DFT results

r2SCAN+rVV10 predicts that Sb(SO4)2 (P-3m1) has a mean Bader basin volume (Sb) of 11.4 Å³, a mean Bader basin volume (S) of 3.5 Å³ and a mean Bader basin volume (O) of 15.6 Å³.
r2SCAN predicts that Y8InAl2 (Immm, orthorhombic) has a mean Bader basin volume (Y) of 23.3 Å³, a mean Bader basin volume (In) of 44.5 Å³ and a mean Bader basin volume (Al) of 41.8 Å³.
r2SCAN predicts that Zr6VTe2 (P-62m) has a mean Bader basin volume (Zr) of 18.9 Å³, a mean Bader basin volume (V) of 22.1 Å³ and a mean Bader basin volume (Te) of 30.4 Å³.
r2SCAN gives NiPt2Ge3 (C2/m, monoclinic) a mean Bader basin volume (Ni) of 12.2 Å³, a mean Bader basin volume (Pt) of 19.9 Å³ and a mean Bader basin volume (Ge) of 14.7 Å³.